DFT results

Formula  Case  Theory  Remark  Result
clean Ge(001)-2×1  band of the umbrella of CH3 bonded to Si (one mode per cell) at the reacting site after the step SiH3CH3(g) → SiH2CH3* + H* (at the two atoms of one dimer (bare Ge and bare Ge)), 2.6 nm² cell  DFT-PBEsol  not checked against measurements; the product may have lower forms  integrated IR absorption intensity per cell, polarised along the surface normal 0.5 km/mol
Si0.5Ge0.5(100) surface with OH on the dimer Si and H on the dimer Ge, in a zigzag pattern along each row  band of the skeletal bend at Hf bonded to three N and O (mixed with the torsion of CH3 bonded to N; skeletal bend at N bonded to two C and Hf; one mode per cell) at the reacting site after the step O-H* + Hf(NMe2)4 → O-Hf(NMe2)3* + HNMe2, 1.2 nm² cell  r2SCAN+rVV10  not checked against measurements; one random arrangement of the alloy; the product may have lower forms  integrated IR absorption intensity per cell, polarised along the surface normal 11 km/mol
α-cristobalite SiO2(101) surface with 4.9 single silanol groups per nm²  band of the symmetric C-H stretch of CH3 bonded to two Al (one mode per cell) at the reacting site after the step O-SiMe3* + Al2Me6 → O-Al2Me5* + SiMe4 (earlier: SiMe3(NMe2) binds at O-H and loses NMe2 as HNMe2), 1.6 nm² cell  DFT-PBEsol  not checked against measurements; the product may have lower forms  integrated IR absorption intensity per cell, polarised along the surface normal 0.8 km/mol
Si(111):H with one H on every atop site  band of the bend of SiH bonded to three Si (8 modes per cell) at the reacting site after the step Si-H* + SiMe3(NMe2) → Si-SiMe3* + HNMe2, 1.2 nm² cell  DFT-PBEsol  not checked against measurements; the product may have lower forms; rough, from few k-points  IR intensity per cell summed over both in-plane directions 2200 km/mol